First-principles data

aqueous [Hg(C3H3O4)(OH)(H2O)2], distorted seesaw, singlet, ligand bound by 1 carboxyl O, protonated at carboxyl O; ligand, in any protonation state: malonate by B3LYP-D4/C-PCM with no outer waters -> highest harmonic wavenumber 3844 cm-1